First-principles data

compound & symmetry & case & theory & remark & result \\
\hline
α-cristobalite SiO2(101) surface with 4.9 single silanol groups per nm² & - & O atom (in C9H17N2O3Zr; bonded to C and O; accepting an H bond from O; one of 2 alike) of the adsorbed product of the step O-Zr(C5H5)(NMe2)2* + O3 → O-Zr(NMe2)2(C5H5O3)* (earlier: ZrCp(NMe2)3 binds at O-H and loses NMe2 as HNMe2), adsorbed at an areal density of 0.61/nm² & r²SCAN ΔSCF on r²SCAN+rVV10 geometries & not checked against measurements; the product may have lower forms & O 1s core-level shift in the initial-state approximation (referenced to O bonded to O in gas-phase O3) -0.25 eV \\
a-InGaZnO (In:Ga:Zn = 1:3:2) & - & Zn atom (bonded to 4 O; 2.36 Å from the defect) at an O vacancy with one H 3.8 Å away (charge -1; as H on metal; the missing O was bonded to 3 Ga; the metals nearest to the vacant site are Ga at 1.4 Å, In at 2.1 Å, Zn at 2.4 Å, Ga at 3.3 Å and Ga at 3.4 Å) & r²SCAN & such values missed their lab check; a learned potential made the glass; metals trap two of the electrons, and in HSE06 such forms are almost never as stable as charge +1 & ⁶⁷Zn NQCC (C_Q) -18.3 MHz; quadrupolar asymmetry parameter η_Q 0.54 \\
amorphous indium gallium oxide with an atomic In:Ga ratio of 1:1 & - & In atom (with a share of the trapped electrons; neighbours O at 2.11, 2.15, 2.15, 2.26 and 2.47 Å; nearest metal Ga at 3.06 Å; 2.13 Å from the defect) at an O vacancy (charge 0; the missing O was bonded to 3 In and 1 Ga; nearest metals Ga at 1.6 Å, In at 2.1 Å, In at 2.3 Å, In at 2.6 Å and In at 3.2 Å) & LAK ΔSCF on r²SCAN geometries & not checked against measurements; a learned potential made the glass & ΔBE(In 3d) relative to the In mean in the defect-free film -0.33 eV \\
near-interface V_O–H defect in the o-Hf0.5Zr0.5O2(100)/a-SiO2 stack & - & 5.7 Å deep in a-SiO2, measured from interface 1 & HSE06 & one site in one model; the passivant doesn't stay bonded at the defect & net spin moment, q = +3 0.00 μ_B; nearest-neighbor distance of the H atom, to O, charge state +3 0.968 Å; IAO charge of the H atom, charge state +3 0.45 e \\
rhombohedral LaAlO3 & R-3c & Ni on Al's site, in its lowest form at each charge & r²SCAN & rough, as the host's stress is far from linear; the supercell may bias an open shell's anisotropy; not checked against measurements & lowest principal elastic dipole moment at charge 0 (positive sign: defect expands the lattice) 1.0 eV; intermediate eigenvalue of the elastic dipole tensor in charge state 0 (positive for lattice expansion) 2.5 eV; largest principal value of the elastic dipole tensor in charge state 0 (positive for lattice expansion) 5.5 eV \\
bare (111)-oriented aluminum surface & - & Cl atom (bonded to Al of the surface) of the adsorbed product of the step BCl3 → BCl2* + Cl*, adsorbed at an areal density of 0.91/nm² & r²SCAN ΔSCF on r²SCAN+rVV10 geometries & not checked against measurements; the product may have lower forms & ΔBE(Cl 2p3/2) vs. Cl bonded to B in BCl3(g) (adsorbate-free surface work function Φ added) -4.75 eV; Cl 2p3/2 BE shift, initial-state part (adsorbate-free surface WF added, reference: Cl bonded to B in gas-phase BCl3) -1.92 eV; electronic relaxation part of the work-function-corrected chlorine 2p3/2 XPS shift vs. Cl attached to B in BCl3 vapour (Φ of the adsorbate-free surface added) -2.83 eV \\
Sb atom occupying an Ir site in amorphous Ir45Ta55 & - & sample mean, one value per site & PBEsol on r²SCAN geometries & the same calculation in r2SCAN missed its lab check; a learned potential made the glass; only 2 sites gave a value; sites were chosen for an easy hop of the host's atom & vacancy-hop activation energy relative to Ir self-diffusion (migration barrier difference minus binding energy) -1.03 eV \\
bixbyite In2O3 & Ia-3 & Si on In's site next to interstitial O, charge +2, C1 symmetry, local vibrational mode: the 2nd highest of 5, mainly a stretch of O-Si & PBEsol at r²SCAN's lattice & its lab check passed, but had no case like this & ν_harm 702 cm^-1 \\
bare Ru(0001) & - & band of the antisymmetric C-H stretch of CH3 bonded to Ru and Si (2 modes per cell) at the reacting site before the step SiMe3* → SiMe2* + Me* (earlier: SiMe3(NMe2) dissociates at its bond to NMe2), 1.0 nm² cell & r²SCAN+rVV10 & - & mean length of the bonds involved in the stretch 1.094 Å; bond-projected interatomic force constant in Cartesian coordinates 30.2 eV/Å² \\
wurtzite ZnO & P63mc & sulfur replacing oxygen complexed with a zinc monovacancy, charge -1, spin 1/2, about Cs symmetry, nucleus: Zn with 3 O at 1.94 to 1.96 Å and 1 S at 2.31 Å, 2.31 Å from the atom with the most spin & PBEsol on HSE06 geometries & this charge is never the stable one; the isotropic part lacks core polarization & isotropic hyperfine coupling constant of ⁶⁷Zn -3.64 MHz; ⁶⁷Zn anisotropic hyperfine constant b (A∥ = a + 2b) 1.96 MHz \\
NbF5 adsorbed on Si-terminated NbSi2(10-12) precovered with 13.7 F per nm² & - & 1.53 nm² cell & r²SCAN+rVV10//rev-vdW-DF2 & the same calculation in rev-vdW-DF2 missed its lab check on clean surfaces; the surface itself rearranges; an adsorbed state may be short-lived; it may split as it lands; may include a further rebuilding of the surface & E_ads (negative if bound) -0.60 eV \\
bare GaAs(110) & - & reaction ZnEt2 → ZnEt* + Et* (dissociative adsorption), 1.35 nm² cell & r²SCAN+rVV10 & - & ZPE contribution to the adsorption energy of the precursor state before reaction 0.00 eV; ZPE correction to the reaction energy, separated reactants → product 0.01 eV \\